Computed values

- reaction Ru(acac)2(CO)* → Ru(acac)(CO)* + acac* on Ru(10-15), acac: acetylacetonate: r2SCAN+rVV10//rev-vdW-DF2 (remark: the same calculation in rev-vdW-DF2 missed its lab check; the barrier may be far too high, as the path may not begin at the reactant's lowest pose; no saddle, and the path may rise further) top of the proposed energy profile, referenced to the adsorbed reactant 0.29 eV
- ZnGaInO4 in P2/m, #10, Li_Zn-N_O pair, Ga and Zn ordered in rows, charge +3, C1 symmetry, local vibrational mode: the 2nd highest of 3 found about its light atoms, an asymmetric O-N-O stretch: RPBE at r2SCAN's lattice (remark: its lab check passed, but had no case like this; further local modes may be missing) harmonic frequency ω 840 cm⁻¹
- t-HfO2 (001) slab in vacuum (P42/nmc, 2 cation layers), indexed on a 3.6 × 3.6 × 5.2 Å cell, bare, held to its symmetry: one-shot HSE06 on r2SCAN+rVV10 orbitals and geometries (remark: this method missed its lab check; keeps its phase only while its symmetry is held; the k-mesh can miss a band edge) ionization energy from the bulk VBM averaged over both surfaces 8.35 eV
- the reaction CHNH2* → NH2* + CH* on Ni(111): optB88-vdW//rev-vdW-DF2 (remark: the same calculation in rev-vdW-DF2 missed its lab check) forward barrier Ea,fwd, referenced to the adsorbed reactant 0.81 eV
- AlH2(N(CH3)2)* → AlH2* + N(CH3)2* on Al/Sc-terminated Al3Sc(111): harmonic transition-state theory on optB88-vdW//rev-vdW-DF2 (remark: the same calculation in rev-vdW-DF2 missed its lab check on barriers) log10 kf(200 °C) in s⁻¹ 5.4, log10 kf(300 °C) in s⁻¹ 6.8, log10 kf(400 °C) in s⁻¹ 7.7, log10 of the reverse reaction rate per site in s⁻¹ at unit coverages and 300 °C 8.6, log10 of the reactive sticking coefficient at 300 °C 0.0
- 4H-SiC, Mo_Si defect, on the 2a site with 4 C neighbours at a mean 1.88 Å: DD-RSH-CAM minimum Mo–C interatomic distance in charge state -1 2.04 Å, magnitude of the Mo displacement from its lattice site for defect charge -1 0.08 Å
- F interstitial in amorphous In-Zn-O (In:Zn = 2:1), at a site where it rests at charge -1 as a fluoride ion, with F bonded to Zn at 2.04 Å, In at 2.25 Å, Zn at 2.26 Å, Fermi level at the conduction band minimum, against ½F2: DD-PBE0 (remark: a learned potential made the glass; not checked against measurements; one site in one model) defect formation energy, q = -1 -3.01 eV
- AuCl(OH)(H2O)2⁺ (aq), square planar, singlet: ωB97M-V/SMD//B3LYP-D4 with no outer waters energy of the highest occupied molecular orbital -11.157 eV, E_LUMO (possibly a diffuse state) -2.060 eV, continuum solvation free energy ΔG_solv -345.4 kJ/mol, electric dipole moment with respect to the center of mass 9.27 D
- the gas-phase ligand exchange MoOCl3 + SiH2I2 → MoOCl2I + SiH2ClI: ωB97M-V//ωB97X-D3(BJ) (remark: not checked against measurements) activation enthalpy at 298 K relative to the separated reactants on the doublet surface 23.7 kJ/mol
- elementary step H2O(ads) + Cl(ads) → HCl(ads) + OH(ads) on CsCl-type RuSi(110) with Ru/Si termination: RPBE//rev-vdW-DF2 (remark: not checked against measurements) ΔE of reaction with adsorbates at infinite separation 0.42 eV
- 5-layer stack of GaS in AbbA BccB CaaC AbbA BccB stacking, sites lettered from the bottom, anions in capitals: optB86b-vdW (remark: not checked against measurements) VBM relative to the vacuum level above -5.873 eV, conduction band edge with respect to the vacuum level above the slab -4.150 eV
- diamond cubic Si, Mg_i defect, net spin 1 μB at charge +1 and 0 μB at charge 0: HISS (remark: depends on the cell's size; such values missed their lab check) vertical emission energy for radiative hole capture at charge state 0 1.38 eV, vertical absorption energy for exciting a valence band electron to the defect at charge +1 1.39 eV